First-principles data

We ran DFT (r2SCAN) on Co at the N position (CoN) in TaN (tantalum(III) nitride) (P-6m2) and found that its Bader charge of Co is -0.90 e, its magnetic moment of Co is 0.0 μB, its relaxation volume is 9.6 Å³, its shortest Co-Ta distance is 2.31 Å and its shortest Co-N distance is 2.92 Å.